First-principles data

tetragonal La2GdNi6 [I4_1/amd] by r2SCAN → shear modulus 35.1 GPa, Young's modulus 96 GPa
tetragonal Na2BiSb [P4/mmm] by r2SCAN+rVV10 → shear modulus 17 GPa, Young's modulus 45 GPa